{"formula": "gas-phase reaction Ru(iPr-amd)2(CO)2 + H2 → RuH(iPr-amd)(CO)2 + HiPr-amd", "case": "iPr-amd: N,N'-diisopropylacetamidinato", "xc": "PBE0-D3(BJ)", "remark": "not checked against measurements; oxidative addition wasn't searched", "activation enthalpy at 298 K (one step, from separated reactants) [kJ/mol]": 116.5, "activation entropy at 298 K and 1 bar (one step, from separated reactants) [J/(mol K)]": -123}
{"formula": "gas-phase reaction As(NEt2)3 + NH3 → As(NH2)(NEt2)2 + HNEt2", "xc": "ωB97M-V//PBE0-D3(BJ)", "remark": "not checked against measurements; the barrier from the reactants' complex may be much higher", "activation enthalpy at 298 K (one step, from separated reactants) [kJ/mol]": 133.5, "Gibbs energy of activation at 298 K and 1 bar (one step, from separated reactants) [kJ/mol]": 185, "Gibbs energy of activation at 500 K and 1 bar (one step, from separated reactants) [kJ/mol]": 218, "Gibbs energy of activation at 700 K and 1 bar (one step, from separated reactants) [kJ/mol]": 250}
{"formula": "Ir(CH2CHCH2)(CO)2 + SiH2Cl2 → Ir(CH2CHCH2)(SiH2Cl)Cl(CO)2 (gas phase, oxidative addition)", "xc": "ωB97M-V//ωB97X-D3(BJ)", "remark": "this method missed its lab check on activation energies", "activation enthalpy at 298 K (from separated reactants, singlet path) [kJ/mol]": 58.0}
{"formula": "the gas-phase reaction Cu(dmap)2 + NH3 → Cu(NH2)(dmap) + Hdmap", "case": "dmap: 1-dimethylamino-2-propoxo", "xc": "r2SCAN-D4//PBE0-D3(BJ)", "remark": "not checked against measurements; the saddle lies below the separated products; the barrier from the reactants' complex may be much higher", "activation enthalpy at 298 K (one step, from separated reactants) [kJ/mol]": 36.1}
{"formula": "gas-phase reaction PdCp(allyl) + H2O → PdCp(OH) + propene", "xc": "r2SCAN-D4//PBE0-D3(BJ)", "remark": "not checked against measurements; the saddle lies below the separated products; the products need a change of spin; the barrier from the reactants' complex may be much higher", "activation enthalpy at 298 K (one step, from separated reactants) [kJ/mol]": 75.7}
{"formula": "gas-phase reaction Ir(Me-amd)(chd) + H2 → IrH(chd) + HMe-amd", "case": "Me-amd: N,N'-dimethylacetamidinato, chd: 1,3-cyclohexadiene", "xc": "r2SCAN-D4//PBE0-D3(BJ)", "remark": "not checked against measurements; the saddle lies below the separated products; oxidative addition wasn't searched", "activation enthalpy at 298 K (one step, from separated reactants) [kJ/mol]": 47.0}
{"formula": "gas-phase reaction Al(N(CH3)2)2(EtCp) → Al(cyclo[C(CH2CH2)CHCHCHCH])(N(CH3)2) + HN(CH3)2", "xc": "r2SCAN-D4//PBE0-D3(BJ)", "remark": "the same calculation in ωB97M-V missed its lab check on main-group barriers; a bond opens before this saddle, over an unknown barrier", "activation enthalpy at 298 K (one step) [kJ/mol]": 143.2}
{"formula": "gas-phase reaction Si(NEt2)4 + H2O → Si(NEt2)3(OH) + HNEt2", "xc": "PBE0-D3(BJ)", "remark": "not checked against measurements; the barrier from the reactants' complex may be much higher", "activation enthalpy at 298 K (one step, from separated reactants) [kJ/mol]": 111.2, "activation entropy at 298 K and 1 bar (one step, from separated reactants) [J/(mol K)]": -166}